We ran DFT (r2SCAN) on a neutral vacancy on the Rh sublattice in Mg2Rh [No. 139] (27-atom cell) and found that its avg. 1NN radial relaxation around the defect (+ outward, − inward) is -0.017 Å and its maximum atomic displacement in the host lattice is 0.056 Å.
When the (010) surface of Hg3S2Te [Cc] (6.5 Å film) is calculated with MS-PBEl, the electron affinity χ is 4.21 eV.
When NbV3O8 [Pm] is calculated with DFT-PBEsol, the volume per atom is 11.2 Å3/atom.
When ordered In0.5Al0.5As0.5Sb0.5 [No. 160] is calculated with DFT (r2SCAN), the unit-cell parameter a is 4.348 Å and the unit-cell edge length c is 21.19 Å.
We ran DFT (r2SCAN) on the (11-20) facet of CdIn4P4Se [No. 160] (4.2 Å film) and found that its electron affinity χ is 3.53 eV.
We ran hybrid DFT (HSE06) on ordered Zn0.75Hg0.25S0.75Te0.25 [No. 38] and found that its calculated electronic band gap is 1.12 eV.
When As on the O site (site 1 of 3) in Ta2O5 [No. 59] (10% As) is calculated with DFT-PBEsol (remark: doubtful: the moment doesn't fit the electron count, so bands are partly filled on this k-mesh), the net magnetic moment of the simulation cell (spin only) is 0.714 Bohr magnetons and the largest on-site spin moment is 0.314 Bohr magnetons.
When N on the Se site (next to 1 Ta and 2 W) in Ta2NbWSe8 [No. 25] (1 in 16) is calculated with DFT (r2SCAN) (remark: doubtful: it includes the strain energy of another functional's geometry), the ΔE_sub is 1.02 eV.